Computed values

Crystal; Symmetry; Case; Functional; Remark; ω_max(Γ) [cm^-1]
Zn3Se2Te; Imm2; -; LDA; without LO-TO splitting; 228
Bi1 Sb1 Se5 Sn2; No. 8; -; r²SCAN; without LO-TO splitting; 179
AgHg2InSe4; I-42m; -1% biaxial strain in the (001) plane; PET-MAD-S 1.6 (machine-learned potential); without LO-TO splitting; 196
B1 Ga3 N1 Sb3; No. 38; constrained to the Ga3BNAs3 lattice; GGA-PBEsol; without LO-TO splitting; 744